Computed values

formula	space group	theory	remark	result
Al2Se2S	#109	r2SCAN+rVV10	-	highest phonon frequency ω_max 518 cm-1; highest zone-center longitudinal optical phonon frequency 515 cm-1; centroid of the phonon DOS 231 cm-1; Θ_D from the first moment of the phonon DOS 444 K; widest gap in the phonon density of states 66 cm-1; zero-point vibrational energy (ZPVE) 43.0 meV/atom
PbFCl-type barium fluoride bromide	-	r2SCAN+rVV10	-	highest phonon frequency ω_max 328 cm-1; highest zone-center longitudinal optical phonon frequency 328 cm-1; centroid of the phonon DOS 140 cm-1; Θ_D from the first moment of the phonon DOS 269 K; widest gap in the phonon density of states 46 cm-1; zero-point vibrational energy (ZPVE) 26.1 meV/atom
Mg3Mo2Al18	#227	r2SCAN	-	highest phonon frequency ω_max 423 cm-1; centroid of the phonon DOS 233 cm-1; Θ_D from the first moment of the phonon DOS 446 K; widest gap in the phonon density of states 17 cm-1; zero-point vibrational energy (ZPVE) 43.2 meV/atom; specific heat c_v at 298 K 0.682 J g⁻¹ K⁻¹
LiCaUF8	#82	r2SCAN+U	-	highest phonon frequency ω_max 569 cm-1; highest zone-center longitudinal optical phonon frequency 549 cm-1; centroid of the phonon DOS 270 cm-1; Θ_D from the first moment of the phonon DOS 518 K; widest gap in the phonon density of states 7 cm-1; zero-point vibrational energy (ZPVE) 50.2 meV/atom
Ag3Ni(PO4)2	#12	r2SCAN+U	has imaginary modes; may be too low, without LO-TO splitting	highest phonon frequency ω_max 1067 cm-1
SbTe	P-3m1	r2SCAN+rVV10	may be too low, without LO-TO splitting	highest phonon frequency ω_max 179 cm-1
cubic cesium silver indium chloride	-	r2SCAN+rVV10	-	highest phonon frequency ω_max 301 cm-1; centroid of the phonon DOS 118 cm-1; Θ_D from the first moment of the phonon DOS 226 K; widest gap in the phonon density of states 20 cm-1; zero-point vibrational energy (ZPVE) 21.9 meV/atom; specific heat c_v at 298 K 0.343 J g⁻¹ K⁻¹
zirconium silicon telluride	#129	r2SCAN+rVV10	-	highest phonon frequency ω_max 340 cm-1; centroid of the phonon DOS 191 cm-1; Θ_D from the first moment of the phonon DOS 367 K; widest gap in the phonon density of states 9 cm-1; zero-point vibrational energy (ZPVE) 35.6 meV/atom; specific heat c_v at 298 K 0.280 J g⁻¹ K⁻¹
CuBS2	#122	r2SCAN	-	highest phonon frequency ω_max 703 cm-1; highest zone-center longitudinal optical phonon frequency 683 cm-1; centroid of the phonon DOS 340 cm-1; Θ_D from the first moment of the phonon DOS 653 K; widest gap in the phonon density of states 122 cm-1; zero-point vibrational energy (ZPVE) 63.3 meV/atom
BaCaTe2	#166	r2SCAN+rVV10	-	highest phonon frequency ω_max 207 cm-1; highest zone-center longitudinal optical phonon frequency 207 cm-1; centroid of the phonon DOS 102 cm-1; Θ_D from the first moment of the phonon DOS 196 K; widest gap in the phonon density of states 0 cm-1; zero-point vibrational energy (ZPVE) 19.0 meV/atom
BaMn2O4(O2)2	#70	r2SCAN	-	highest phonon frequency ω_max 1147 cm-1; highest zone-center longitudinal optical phonon frequency 1143 cm-1; centroid of the phonon DOS 393 cm-1; Θ_D from the first moment of the phonon DOS 753 K; widest gap in the phonon density of states 423 cm-1; zero-point vibrational energy (ZPVE) 73.0 meV/atom
Al2CTe	#122	r2SCAN	-	highest phonon frequency ω_max 775 cm-1; highest zone-center longitudinal optical phonon frequency 775 cm-1; centroid of the phonon DOS 331 cm-1; Θ_D from the first moment of the phonon DOS 635 K; widest gap in the phonon density of states 113 cm-1; zero-point vibrational energy (ZPVE) 61.5 meV/atom
YMgScSe4	#74	r2SCAN+rVV10	-	highest phonon frequency ω_max 312 cm-1; highest zone-center longitudinal optical phonon frequency 312 cm-1; centroid of the phonon DOS 161 cm-1; Θ_D from the first moment of the phonon DOS 309 K; widest gap in the phonon density of states 0 cm-1; zero-point vibrational energy (ZPVE) 30.0 meV/atom
Ag2HgGeSe3S	#8	r2SCAN+rVV10	has imaginary modes; may be too low, without LO-TO splitting	highest phonon frequency ω_max 373 cm-1
ZnInGaTe2Se2	#5	r2SCAN+rVV10	-	highest phonon frequency ω_max 250 cm-1; highest zone-center longitudinal optical phonon frequency 250 cm-1; centroid of the phonon DOS 134 cm-1; Θ_D from the first moment of the phonon DOS 258 K; widest gap in the phonon density of states 0 cm-1; zero-point vibrational energy (ZPVE) 25.0 meV/atom
Zn4MnSe5	Cm	r2SCAN	-	highest phonon frequency ω_max 250 cm-1; highest zone-center longitudinal optical phonon frequency 249 cm-1; centroid of the phonon DOS 153 cm-1; Θ_D from the first moment of the phonon DOS 293 K; widest gap in the phonon density of states 0 cm-1; zero-point vibrational energy (ZPVE) 28.4 meV/atom